Calculated properties

Ni2Ge3O8 [R-3m], temperature: 600 by Boltzmann equation in r2SCAN+U (remark: without scattering by spins) → average κ_lat (r2SCAN+U, 600 K) 6.61 W/mK, lattice thermal conductivity along the least conductive direction at 600 K (BTE, r2SCAN+U) 3.61 W/mK, κL,max/κL,min at 600 K from the r²SCAN+U phonon BTE 2.25